Computed values

CaZrF₆ (P4₂/m) by an optimally tuned hybrid (PBE-based) => tuned fraction of short-range exact exchange 42.6 %, spread of the Wannier function used for tuning 0.59 Å²
MgAlSbTe (Pmn2₁) by an optimally tuned hybrid (PBE-based) => tuned fraction of short-range exact exchange 31.2 %, spread of the Wannier function used for tuning 3.78 Å²
ScIn₂GaCl₆ (Fm3̄m) by an optimally tuned hybrid (PBE-based) => tuned fraction of short-range exact exchange 42.4 %, spread of the Wannier function used for tuning 7.90 Å²
ZnMoN₂ (P6₃/mmc) by an optimally tuned hybrid (PBE-based) => tuned fraction of short-range exact exchange 6.0 %, spread of the Wannier function used for tuning 3.49 Å²
Na2ZnGeSe4 (I-4) by an optimally tuned hybrid (PBE-based) => tuned fraction of short-range exact exchange 36.0 %, spread of the Wannier function used for tuning 2.31 Å²
ZnGeN2 (I-42d) by an optimally tuned hybrid (PBE-based) => tuned fraction of short-range exact exchange 21.2 %, spread of the Wannier function used for tuning 1.49 Å²
NaAgTa₂O₆ (R3) by an optimally tuned hybrid (PBE-based) => tuned fraction of short-range exact exchange 42.6 %, spread of the Wannier function used for tuning 0.72 Å²
cotunnite-type SnCl2 (Pnma) by an optimally tuned hybrid (PBE-based) => tuned fraction of short-range exact exchange 34.5 %, spread of the Wannier function used for tuning 1.85 Å²
Bi₂Br₃Cl₃ (P3̄) by an optimally tuned hybrid (PBE-based) => tuned fraction of short-range exact exchange 36.8 %, spread of the Wannier function used for tuning 1.76 Å²
LiWO₃(OH) (P1̄) by an optimally tuned hybrid (PBE-based) => tuned fraction of short-range exact exchange 24.7 %, spread of the Wannier function used for tuning 1.09 Å²
Ag2HgI4 (I-4) by an optimally tuned hybrid (PBE-based) => tuned fraction of short-range exact exchange 37.3 %, spread of the Wannier function used for tuning 7.26 Å²
BaPbHf2S6 (Pmn21) by an optimally tuned hybrid (PBE-based) => tuned fraction of short-range exact exchange 25.7 %, spread of the Wannier function used for tuning 2.64 Å²